Simulation summary

Task: estimate the r2SCAN+U result for PbMnO(BO3) (space group Pnma) (calculated at 600 K).
Answer: lattice contribution to the thermal conductivity along a within one grain of size 100 nm 0.94 W m⁻¹ K⁻¹, κ_L along b in a single 100 nm grain 1.8 W m⁻¹ K⁻¹ and phonon thermal conductivity in the c direction inside one 100 nm grain 1.4 W m⁻¹ K⁻¹